{"formula": "CHNH* → HCN* + H* on the N-terminated ε-TaN(101̄1) surface", "xc": "harmonic transition-state theory on optB88-vdW//rev-vdW-DF2", "remark": "the same calculation in rev-vdW-DF2 missed its lab check on barriers", "log10 of the forward rate constant in s⁻¹ at 200 °C": 1.6, "log10 of the forward rate constant in s⁻¹ at 300 °C": 3.6, "log10 of the forward rate constant in s⁻¹ at 400 °C": 5.0, "log10 of the reverse reaction rate per site in s⁻¹ at unit coverages and 300 °C": -1.4}
{"formula": "HCOOH* → HCOO* + H* on Rh(111) precovered with 9.9 CO/nm²", "case": "in-plane cell area 1.01 nm²", "xc": "harmonic transition-state theory on r2SCAN+rVV10//rev-vdW-DF2", "remark": "the same calculation in rev-vdW-DF2 missed its lab check on clean surfaces' barriers; the barrier may be too high, as the path starts above the reactants' lowest state; the slab's lower magnetic state isn't used", "log10 of the forward rate constant in s⁻¹ at 200 °C": 4.0, "log10 of the forward rate constant in s⁻¹ at 300 °C": 5.5, "log10 of the forward rate constant in s⁻¹ at 400 °C": 6.6, "log10 of the reverse reaction rate per site in s⁻¹ at unit coverages and 300 °C": 6.6}
{"formula": "the reaction MoOCl* → MoCl* + O* on Si-terminated hexagonal MoSi2(10-11)", "xc": "harmonic transition-state theory on optB88-vdW//rev-vdW-DF2", "remark": "the same calculation in rev-vdW-DF2 missed its lab check on barriers", "log10 of the forward rate constant in s⁻¹ at 200 °C": 9.3, "log10 of the forward rate constant in s⁻¹ at 300 °C": 10.0, "log10 of the forward rate constant in s⁻¹ at 400 °C": 10.5, "log10 of the reverse reaction rate per site in s⁻¹ at unit coverages and 300 °C": 9.9}
{"formula": "the reaction SiClI* → SiI* + Cl* on Si-terminated Mo3Si(110)", "xc": "harmonic transition-state theory on r2SCAN+rVV10//rev-vdW-DF2", "remark": "the same calculation in rev-vdW-DF2 missed its lab check on barriers", "log10 of the forward rate constant in s⁻¹ at 200 °C": 6.1, "log10 of the forward rate constant in s⁻¹ at 300 °C": 7.2, "log10 of the forward rate constant in s⁻¹ at 400 °C": 8.0, "log10 of the reverse reaction rate per site in s⁻¹ at unit coverages and 300 °C": 8.2}
{"formula": "the reaction CCHCHCHO* → CCHCHCO* + H* on Ru(10-11)", "xc": "harmonic transition-state theory on rev-vdW-DF2", "remark": "this method missed its lab check on barriers", "log10 of the forward rate constant in s⁻¹ at 200 °C": 10.9, "log10 of the forward rate constant in s⁻¹ at 300 °C": 11.3, "log10 of the forward rate constant in s⁻¹ at 400 °C": 11.5, "log10 of the reverse reaction rate per site in s⁻¹ at unit coverages and 300 °C": 6.5}
{"formula": "*CH₂CHC → *CH₂CC + *H over Ir(211)", "xc": "harmonic transition-state theory on optB88-vdW//rev-vdW-DF2", "remark": "the same calculation in rev-vdW-DF2 missed its lab check on barriers", "log10 of the forward rate constant in s⁻¹ at 200 °C": 9.0, "log10 of the forward rate constant in s⁻¹ at 300 °C": 9.8, "log10 of the forward rate constant in s⁻¹ at 400 °C": 10.3, "log10 of the reverse reaction rate per site in s⁻¹ at unit coverages and 300 °C": 6.0}
{"formula": "Ti(NH₃)Br(ads) → TiBr(ads) + NH₃(ads) on mixed-terminated (N/Ti) TiN(100)", "xc": "harmonic transition-state theory on RPBE//rev-vdW-DF2", "log10 of the forward rate constant in s⁻¹ at 200 °C": 6.3, "log10 of the forward rate constant in s⁻¹ at 300 °C": 7.4, "log10 of the forward rate constant in s⁻¹ at 400 °C": 8.1}
{"formula": "the reaction Al(N(CH3)2)3F* → Al(N(CH3)2)2F* + N(CH3)2* on Al-terminated RuAl(100)", "xc": "harmonic transition-state theory on r2SCAN+rVV10//rev-vdW-DF2", "remark": "the same calculation in rev-vdW-DF2 missed its lab check on barriers", "log10 of the forward rate constant in s⁻¹ at 200 °C": 7.1, "log10 of the forward rate constant in s⁻¹ at 300 °C": 8.1, "log10 of the forward rate constant in s⁻¹ at 400 °C": 8.8, "log10 of the reverse reaction rate per site in s⁻¹ at unit coverages and 300 °C": 4.4}
{"formula": "Ti(C₂H₄)Cl₃* dissociation to TiCl₃* + C₂H₄* on Al₃Ti(110)-Al", "xc": "harmonic transition-state theory on rev-vdW-DF2", "remark": "this method missed its lab check on barriers", "log10 of the forward rate constant in s⁻¹ at 200 °C": 7.2, "log10 of the forward rate constant in s⁻¹ at 300 °C": 8.3, "log10 of the forward rate constant in s⁻¹ at 400 °C": 9.0, "log10 of the reverse reaction rate per site in s⁻¹ at unit coverages and 300 °C": 11.9}
{"formula": "the reaction MoO(CH3)Cl2* → MoO(CH3)Cl* + Cl* on Mo(110)", "xc": "harmonic transition-state theory on rev-vdW-DF2", "remark": "this method missed its lab check on barriers; a bond is so stretched that an adsorbate may be little more than its pieces", "log10 of the forward rate constant in s⁻¹ at 200 °C": 10.8, "log10 of the forward rate constant in s⁻¹ at 300 °C": 11.1, "log10 of the forward rate constant in s⁻¹ at 400 °C": 11.3}
{"formula": "the reaction CHCHC* → CHC* + CH* on Al-terminated γ-TiAl(110)", "xc": "harmonic transition-state theory on RPBE//rev-vdW-DF2", "log10 of the forward rate constant in s⁻¹ at 200 °C": 7.8, "log10 of the forward rate constant in s⁻¹ at 300 °C": 8.7, "log10 of the forward rate constant in s⁻¹ at 400 °C": 9.4, "log10 of the reverse reaction rate per site in s⁻¹ at unit coverages and 300 °C": 4.3}
{"formula": "reaction Al(N(CH3)2)(CH3)2* → Al(N(CH3)2)(CH3)* + CH3* on Al-terminated Al3Ta(110)", "xc": "harmonic transition-state theory on r2SCAN+rVV10//rev-vdW-DF2", "remark": "the same calculation in rev-vdW-DF2 missed its lab check on barriers; an earlier saddle may be higher; no saddle was found on the path", "log10 of the forward rate constant in s⁻¹ at 200 °C": 12.1, "log10 of the forward rate constant in s⁻¹ at 300 °C": 12.7, "log10 of the forward rate constant in s⁻¹ at 400 °C": 13.1, "log10 of the reverse reaction rate per site in s⁻¹ at unit coverages and 300 °C": 13.1, "log10 of the probability of reaction per surface impingement from the gas at 300 °C": 0.0}
{"formula": "the reaction Mo(NH2)I2* + H* → Mo(NH2)I* + HI* on Mo/N-terminated β-Mo2N(001)", "xc": "harmonic transition-state theory on rev-vdW-DF2", "remark": "this method missed its lab check on barriers; the program warned about an electronic state; the barrier may be far too high, as the path may not begin at the reactant's lowest pose; probably too high; only an estimate, as no saddle converged", "log10(kf/s⁻¹) at 200 °C, per site at unit coverages": -11.1, "log10(kf/s⁻¹) at 300 °C, per site at unit coverages": -6.6, "log10(kf/s⁻¹) at 400 °C, per site at unit coverages": -3.5, "log10 of the reverse reaction rate per site in s⁻¹ at unit coverages and 300 °C": 9.1}
{"formula": "elementary step CNH* → NH* + C* on NiSi₂(111) with Si termination", "xc": "harmonic transition-state theory on rev-vdW-DF2", "remark": "this method missed its lab check on barriers; the surface itself rearranges", "log10 of the forward rate constant in s⁻¹ at 200 °C": -5.2, "log10 of the forward rate constant in s⁻¹ at 300 °C": -2.0, "log10 of the forward rate constant in s⁻¹ at 400 °C": 0.2}
{"formula": "reaction Hf(N(CH3)2)(NH)* → Hf(N(CH3)2)* + NH* on Hf/N-terminated HfN(100)", "xc": "harmonic transition-state theory on optB88-vdW//rev-vdW-DF2", "remark": "the same calculation in rev-vdW-DF2 missed its lab check on barriers; the program warned about an electronic state", "log10 of the forward rate constant in s⁻¹ at 200 °C": -12.1, "log10 of the forward rate constant in s⁻¹ at 300 °C": -7.8, "log10 of the forward rate constant in s⁻¹ at 400 °C": -4.7, "log10 of the reverse reaction rate per site in s⁻¹ at unit coverages and 300 °C": 11.3}
{"formula": "reaction CCCCC* → CCCC* + C* on Si-terminated C54-TiSi₂(111)", "xc": "harmonic transition-state theory on r2SCAN+rVV10//rev-vdW-DF2", "remark": "the same calculation in rev-vdW-DF2 missed its lab check on barriers; the surface itself rearranges; the barrier may be too low, as DFT didn't follow the whole path", "log10 of the forward rate constant in s⁻¹ at 200 °C": -2.6, "log10 of the forward rate constant in s⁻¹ at 300 °C": 0.2, "log10 of the forward rate constant in s⁻¹ at 400 °C": 2.1, "log10 of the reverse reaction rate per site in s⁻¹ at unit coverages and 300 °C": 4.0}
{"formula": "SiF₂I* → SiF₂* + I* step on the Si-terminated PtSi(011) slab (axes b < a < c)", "xc": "harmonic transition-state theory on optB88-vdW//rev-vdW-DF2", "remark": "the same calculation in rev-vdW-DF2 missed its lab check on barriers", "log10 of the forward rate constant in s⁻¹ at 200 °C": 11.5, "log10 of the forward rate constant in s⁻¹ at 300 °C": 11.7, "log10 of the forward rate constant in s⁻¹ at 400 °C": 11.8, "log10 of the reverse reaction rate per site in s⁻¹ at unit coverages and 300 °C": 8.1}
{"formula": "reaction CN* → C* + N* on Ni/Si-terminated NiSi(010) (axes b < a < c)", "xc": "harmonic transition-state theory on r2SCAN+rVV10//rev-vdW-DF2", "remark": "the same calculation in rev-vdW-DF2 missed its lab check on barriers", "log10 of the forward rate constant in s⁻¹ at 200 °C": -7.6, "log10 of the forward rate constant in s⁻¹ at 300 °C": -4.0, "log10 of the forward rate constant in s⁻¹ at 400 °C": -1.5, "log10 of the reverse reaction rate per site in s⁻¹ at unit coverages and 300 °C": -9.1}
{"formula": "reaction RhF6* + Si* → RhF5* + SiF* on Si-terminated MnP-type RhSi(011) (axes b < a < c)", "xc": "harmonic transition-state theory on optB88-vdW//rev-vdW-DF2", "remark": "the same calculation in rev-vdW-DF2 missed its lab check on barriers; the path may rise further; a lower minimum lies just before the saddle; only an estimate, as no saddle converged", "log10(kf/s⁻¹) at 200 °C, per site at unit coverages": 12.6, "log10(kf/s⁻¹) at 300 °C, per site at unit coverages": 12.6, "log10(kf/s⁻¹) at 400 °C, per site at unit coverages": 12.6}
{"formula": "SiHN(CH₃)₂* → N(CH₃)₂* + SiH* on Si-terminated tetragonal WSi₂(112)", "xc": "harmonic transition-state theory on RPBE//rev-vdW-DF2", "remark": "the surface itself rearranges", "log10 of the forward rate constant in s⁻¹ at 200 °C": 13.0, "log10 of the forward rate constant in s⁻¹ at 300 °C": 13.1, "log10 of the forward rate constant in s⁻¹ at 400 °C": 13.1}
{"formula": "the reaction Al(N(CH3)2)F* → AlF* + N(CH3)2* on Al/Co-terminated CoAl(110)", "xc": "harmonic transition-state theory on r2SCAN+rVV10//rev-vdW-DF2", "remark": "the same calculation in rev-vdW-DF2 missed its lab check on barriers; the slab's lower magnetic state isn't used", "log10 of the forward rate constant in s⁻¹ at 200 °C": 8.7, "log10 of the forward rate constant in s⁻¹ at 300 °C": 9.3, "log10 of the forward rate constant in s⁻¹ at 400 °C": 9.8, "log10 of the reverse reaction rate per site in s⁻¹ at unit coverages and 300 °C": 9.0}
{"formula": "elementary step cyclo[CH₂CH₂CH₂CH₂CH₂]* → cyclo[CH₂CH₂CH₂CH₂CH]* + H* on the Cu(111) surface", "xc": "harmonic transition-state theory on optB88-vdW//rev-vdW-DF2", "remark": "the same calculation in rev-vdW-DF2 missed its lab check on barriers", "log10 of the forward rate constant in s⁻¹ at 200 °C": -2.5, "log10 of the forward rate constant in s⁻¹ at 300 °C": 0.0, "log10 of the forward rate constant in s⁻¹ at 400 °C": 1.8, "log10 of the reverse reaction rate per site in s⁻¹ at unit coverages and 300 °C": 8.9, "log10 of the probability of reaction per surface impingement from the gas at 300 °C": -10.9}
{"formula": "CH₂C(CH₂)C(CH)CH* → CH₂C(CH₂)CCH* + CH* step on ruthenium/silicon-terminated CsCl-type RuSi(110)", "xc": "harmonic transition-state theory on r2SCAN+rVV10//rev-vdW-DF2", "remark": "the same calculation in rev-vdW-DF2 missed its lab check on barriers; the surface itself rearranges", "log10 of the forward rate constant in s⁻¹ at 200 °C": -0.5, "log10 of the forward rate constant in s⁻¹ at 300 °C": 2.0, "log10 of the forward rate constant in s⁻¹ at 400 °C": 3.7, "log10 of the reverse reaction rate per site in s⁻¹ at unit coverages and 300 °C": 7.3}
{"formula": "CC(O)CHCO(a) → OCCHCO(a) + C(a) on the cobalt (0001) surface", "xc": "harmonic transition-state theory on optB88-vdW//rev-vdW-DF2", "remark": "the same calculation in rev-vdW-DF2 missed its lab check on barriers", "log10 of the forward rate constant in s⁻¹ at 200 °C": 6.8, "log10 of the forward rate constant in s⁻¹ at 300 °C": 7.9, "log10 of the forward rate constant in s⁻¹ at 400 °C": 8.6, "log10 of the reverse reaction rate per site in s⁻¹ at unit coverages and 300 °C": 6.4}
{"formula": "AlH(CH₃)Br* → Al(CH₃)Br* + H* on Al/Sc-terminated Al₃Sc(111)", "xc": "harmonic transition-state theory on r2SCAN+rVV10//rev-vdW-DF2", "remark": "the same calculation in rev-vdW-DF2 missed its lab check on barriers", "log10 of the forward rate constant in s⁻¹ at 200 °C": 13.0, "log10 of the forward rate constant in s⁻¹ at 300 °C": 13.1, "log10 of the forward rate constant in s⁻¹ at 400 °C": 13.1, "log10 of the reverse reaction rate per site in s⁻¹ at unit coverages and 300 °C": 9.4, "log10 of the probability of reaction per surface impingement from the gas at 300 °C": 0.0}
{"formula": "splitting of adsorbed SiBrCl into adsorbed SiCl and one bromine adatom on the silicon-terminated (210) face of TiSi (axis lengths b < c < a)", "xc": "harmonic transition-state theory on rev-vdW-DF2", "remark": "this method missed its lab check on barriers", "log10 of the forward rate constant in s⁻¹ at 200 °C": 11.5, "log10 of the forward rate constant in s⁻¹ at 300 °C": 11.7, "log10 of the forward rate constant in s⁻¹ at 400 °C": 11.9, "log10 of the reverse reaction rate per site in s⁻¹ at unit coverages and 300 °C": 12.0}
{"formula": "the reaction cyclo[CH2CH2CH2CH2CH2CH2CH2CH2]* → cyclo[CH2CH2CH2CH2CH2CH2CH2CH]* + H* on Al-terminated θ-CuAl2(001)", "xc": "harmonic transition-state theory on RPBE//rev-vdW-DF2", "remark": "the reactant is unbound in this method, so this means little", "log10 of the forward rate constant in s⁻¹ at 200 °C": -3.8, "log10 of the forward rate constant in s⁻¹ at 300 °C": -1.0, "log10 of the forward rate constant in s⁻¹ at 400 °C": 1.0}